Computed values

## a 3-atom Nb cluster on bare RuO2(110), lowest form found, including any reaction with the surface
DFT-PBEsol results
remark: the same calculation in r2SCAN+rVV10 missed its lab check; it reacts with the surface, and a lower structure may well be missing; the slab's magnetism may be an artefact
binding energy per atom against isolated adatoms (positive if bound): -0.42 eV
energy per atom relative to the bulk metal: -2.34 eV

## a 5-atom Pt cluster on W(110), with half a layer of O in threefold hollows (2×1), lowest form found, unreacted with the surface
RPBE results
remark: the same calculation in r2SCAN+rVV10 missed its lab check; a larger cell may hold a lower, longer shape; rests on an intact structure that is metastable against reacting with the surface
binding energy per atom against isolated adatoms (positive if bound): -0.45 eV
energy to detach one atom as an isolated adatom: -1.20 eV
energy per atom relative to the bulk metal: 0.57 eV
binding energy per atom against free atoms (positive if bound): 4.26 eV
energy to split into adsorbed clusters of 3 and 2 atoms: -2.68 eV

## a 4-atom Co cluster on bare hexagonal La2O3(0001), lowest form found, unreacted with the surface
rev-vdW-DF2 results
remark: the same calculation in r2SCAN+rVV10 missed its lab check
binding energy per atom against isolated adatoms (positive if bound): 1.80 eV
energy to detach one atom as an isolated adatom: 2.36 eV
energy per atom relative to the bulk metal: 1.87 eV
binding energy per atom against free atoms (positive if bound): 3.30 eV
energy to split into adsorbed clusters of 2 and 2 atoms: 2.75 eV

## Sn3/4H-SiC(0001):H (one H on each top-layer Si), lowest-energy structure found, unreacted with the surface
DFT-PBEsol results
remark: the same calculation in r2SCAN+rVV10 missed its lab check
binding energy per atom against isolated adatoms (positive if bound): 1.60 eV
energy to detach one atom as an isolated adatom: 2.74 eV

## Co_4 cluster on the clean m-WO3(001) surface, lowest-energy structure found, unreacted with the surface
rev-vdW-DF2 results
remark: the same calculation in r2SCAN+rVV10 missed its lab check; may include a change of the surface itself; an atom lies within the surface; includes the cost of raising sunken adatoms to the surface
binding energy per atom against isolated adatoms (positive if bound): 0.07 eV
energy to detach one atom as an isolated adatom: 0.47 eV

## adsorbed manganese cluster of 3 atoms on the clean Ta-terminated θ-TaN(0001) surface, lowest-energy structure found, unreacted with the surface
DFT-PBEsol results
remark: the same calculation in r2SCAN+rVV10 missed its lab check
binding energy per atom against isolated adatoms (positive if bound): 0.31 eV
energy to detach one atom as an isolated adatom: 0.55 eV
binding energy per atom against free atoms (positive if bound): 4.08 eV

## Pt_6 on hydroxylated m-HfO2(-111) (2.3 terminal and 2.3 bridging OH groups per nm²), lowest-energy structure found, unreacted with the surface
r²SCAN+rVV10 results
remark: this method missed its lab check; rests on an intact structure that is metastable against reacting with the surface
binding energy per atom against isolated adatoms (positive if bound): 0.50 eV
energy to detach one atom as an isolated adatom: 0.75 eV
energy per atom relative to the bulk metal: 1.73 eV
binding energy per atom against free atoms (positive if bound): 4.38 eV
energy to split into adsorbed clusters of 4 and 2 atoms: 1.98 eV
energy to split into adsorbed clusters of 3 and 3 atoms: 1.78 eV

## a 5-atom Mn cluster on Al(111), lowest form found, unreacted with the surface
DFT-PBEsol results
remark: the same calculation in r2SCAN+rVV10 missed its lab check; rests on an intact structure that is metastable against reacting with the surface
binding energy per atom against isolated adatoms (positive if bound): 0.78 eV
energy to detach one atom as an isolated adatom: 1.18 eV
binding energy per atom against free atoms (positive if bound): 3.29 eV
energy to split into adsorbed clusters of 3 and 2 atoms: 1.17 eV